{"formula": "Na3Pt10Si5", "sg": "R32, #155", "xc": "r2SCAN", "mean Bader charge (Na) [e]": 0.84, "mean Bader charge (Pt) [e]": -0.96, "mean Bader charge (Si) [e]": 1.41}